Calculated properties

Task: estimate the PBEsol+U result for ZnMgO2 in P4/nmm, tetragonal.
Answer: V/N 10 Å^3/atom